With rev-vdW-DF2, we obtain for Al(C2H5)3 adsorbed on Al/Co-terminated CoAl(110) precovered with 2.2 PF3 per nm² (0.91 nm² cell) (remark: an adsorbed state may be short-lived; it may split as it lands) a d$_{min}$(Al–Co), adsorbate Al to surface Co of 2.53 Å, a nearest-neighbour distance from adsorbate Al to surface Al of 2.84 Å, a d$_{min}$(C–Co), adsorbate C to surface Co of 2.14 Å, a r$_{max}$(Al–C), adsorbate-internal bonds of 2.38 Å, a d$_{max}$(C-C) within the adsorbate of 1.54 Å and an Al-H bond length of the adsorbed species of 1.97 Å.